{"formula": "Li2FeTiO4", "sg": "Imma", "xc": "r2SCAN+U", "net magnetization [μ_B/atom]": 0.0}
{"formula": "Zr10ON10", "sg": "P3m1", "xc": "r2SCAN meta-GGA", "atomic volume [Å³ per atom]": 12}